Calculations on rhombohedral Ba₂In₄O₉Sr [#155] with AM05 (remark: doubtful: it includes the strain energy of another functional's geometry) yield an excess enthalpy over a mechanical mixture of R32 Ba₃In₄O₉ and R32 Sr₃In₄O₉ of 13.77 meV per atom.